First-principles data

We ran LDA on HgCd4Se5 (space group I-4m2, no. 119) and found that its mean atomic volume is 28.0 A^3/atom.
When NbTiHf2O8 (space group P2/m, no. 10) (same cell size and shape as Hf2TiVO8) is calculated with PBE, the magnetic moment is 0.03 μB per atom.